Simulation summary

α-cristobalite SiO2(101) with 4.9 single silanols per nm², band of the O-H stretch of weakly hydrogen-bonded OH bonded to Hf and Si (one mode per cell) at the reacting site after the step In-O-H* + HfCl4 → In-O-HfCl3* + HCl (earlier: InMe3 binds at O-H and loses Me as CH4, then H2O replaces the grafted group's Me with OH, releasing CH4 (twice)), 1.6 nm² cell
functional: DFT (PBEsol)
remark: not checked against measurements; another conformer than in r2SCAN+rVV10; the product may have lower forms; rough, from few k-points
sum of the two in-plane components of the infrared intensity per cell: 1200 km/mol